Simulation summary

crystal & symmetry & case & method & result \\
\hline
Mg4Sb2O & I4/mmm & - & MACE-MPA-0 (machine-learned potential) & formation energy per atom -1.01 eV per atom \\
Zn2Ge2PAs3 & C2 & - & optB88-vdW & volume per atom 23.0 Å3/atom \\
Co2AlSi & Fm-3m & +1.6% biaxial strain in the (110) plane, other dimensions held & HSE06 hybrid DFT & calculated energy gap 0.00 eV \\
Sc2NS & R-3m & - & DFT (PBEsol) & formation energy per atom -2.03 eV per atom \\
ordered Mg0.5Cd0.5O & R-3m & +2% biaxial strain in the (0001) plane & DFT (PBEsol) & energy difference ΔE with respect to the unstrained lattice 6.937 meV per atom; half-trace of the in-plane stress tensor (compression negative) 5.019 GPa \\
BaZn2GaSi & I4mm & - & HSE06 hybrid DFT & volume per atom 21.4 Å3/atom \\
Cu4Fe2SiGeS8 & Pm & - & HSE06 hybrid DFT & calculated energy gap 1.97 eV \\
BiGaSO6 & P312 & - & HSE06+BSE & refractive index at 589 nm including excitonic effects 2.276 \\
V2SSeTe2 & R3m & - & HLE17 & electronic DOS in a window of about ±0.2 eV centered on the Fermi energy 0.496 states/eV per atom; spin polarization near the Fermi level 47.47 %; maximum site-projected spin moment 2.090 μB \\
Sr2Si3Al5 & P-4m2 & - & HSE06 hybrid DFT & calculated energy gap 0.00 eV \\
Cu2GaAlS4 & I-42m & - & DFT (PBEsol) & lowest q = 0 optical phonon frequency ν_opt (minus sign if imaginary) 88.93 cm⁻¹; lattice thermal conductivity (κxx + κyy + κzz)/3 at room temperature 10.65 W/m·K; Tr(κL)/3 at room temperature with zero isotopic mass variance 10.76 W/m·K \\
In5GaAs2Sb4 & C2 & - & GAM & volume per atom 34.7 Å3/atom \\